{"compound": "tetragonal LaOBr", "space_group": "P4/nmm, no. 129", "method": "DFT (r2SCAN)", "magnetic moment [μB/atom]": 0.00}
{"compound": "monoclinic Ba2ScIn3O8", "space_group": "P21/c, no. 14", "method": "r2SCAN+rVV10", "mean atomic volume [A^3/atom]": 13.9}
{"compound": "orthorhombic MgH2F4", "space_group": "Fdd2, no. 43", "method": "r2SCAN+rVV10", "ΔHf [eV atom⁻¹]": -2.60}
{"compound": "NaErCl4", "space_group": "P2/c", "method": "DFT (r2SCAN)", "remark": "4f moments left out", "magnetic moment [μB/atom]": 0.00}
{"compound": "rhombohedral Sc2PCl2", "space_group": "R-3m, no. 166", "method": "vdW-DF3-opt2", "ΔHf [eV atom⁻¹]": -2.03}
{"compound": "CuMgO2", "space_group": "C2/m", "method": "DFT (r2SCAN)", "maximum local magnetic moment [μB]": 0.66, "μ_0M_s [T]": 0.00, "FM stabilisation energy against the most favourable competing order [meV per magnetic atom]": -8.2}
{"compound": "0.6-µm-thick AlAs layer doped at 2 × 10¹⁵ cm⁻³", "method": "diode avalanche simulation with ionisation coefficients from HSE06-matched PBE bands and PBE phonons", "electrical breakdown voltage [V]": 30.3}
{"compound": "hexagonal PbThF6", "space_group": "P-6m2, no. 187", "method": "r2SCAN+rVV10", "mean atomic volume [A^3/atom]": 14.0}
{"compound": "Cu3I2Cl", "space_group": "Cc", "system": "(010) surface", "method": "the study of adsorption in HSE06+D4 (starting from r2SCAN+rVV10's structures)", "energy of adsorption of CO from the D4-corrected HSE06 hybrid functional [eV]": -0.72}
{"compound": "CaPt3B", "space_group": "Pm-3m", "method": "r2SCAN+rVV10", "mean atomic volume [A^3/atom]": 15.5}
{"compound": "4 nm of TiN with Σ5(210) boundaries lined with Zr and Cl", "method": "VASP (PBEsol), unrelaxed", "log10(lifetime in hrs)": -0.35, "copper solution energy E_sol [eV]": 0.252, "energy barrier for Cu migration [eV]": 0.973, "grain boundary energy [J/m^2]": 1.79}
{"compound": "trigonal Ca3Bi2Cl12", "space_group": "P312, no. 149", "system": "Na_Ca", "method": "the study of a defect (r2SCAN+rVV10, against HSE06's band edges, with one trapped carrier's self-interaction removed)", "mid-gap defect formation energy in the most favourable chemical-potential limit [eV]": -0.33}